With r2SCAN, we obtain for orthorhombic MgVCrCuZnSn (space group Cmcm) a highest magnetic moment on any atom of 2.37 μ_B, a Js of 0.00 T and an absolute DOS spin polarization at EF of 0.00 %. Calculations on orthorhombic Nb4Mn2Ge (space group Cmmm) with r2SCAN yield a magnetization M of 0.00 Bohr magnetons per atom. With r2SCAN, we obtain for tetragonal KV2NSe2 (space group P4/mmm) a magnetization M of 0.00 Bohr magnetons per atom. Calculations on orthorhombic VCo2Pt (space group Pmmn) with r2SCAN (remark: the magnetic order is undecided) yield a highest magnetic moment on any atom of 1.56 μ_B, a Js of 0.00 T and an absolute DOS spin polarization at EF of 0.00 %. With rev-vdW-DF2, we obtain for monoclinic (CH3Cl)2(Cl2) (space group C2/m) a calculated density of 1.50 g/cm³ and an E_compound − E_competing phases of 175 meV per atom. Calculations on orthorhombic NbNiSi (space group Cmcm) with r2SCAN yield a formation enthalpy of -0.69 eV atom⁻¹. Calculations on trigonal Sc2TiMnRh2 (space group P-3m1) with r2SCAN yield a magnetization M of 0.45 Bohr magnetons per atom. With r2SCAN+rVV10, we obtain for trigonal PaTe2 (space group P-3m1) (remark: the magnetic order is undecided) a highest magnetic moment on any atom of 1.02 μ_B, a Js of 0.00 T and an energetic preference for ferromagnetism over the lowest-lying alternative ordering of -1 meV per magnetic atom.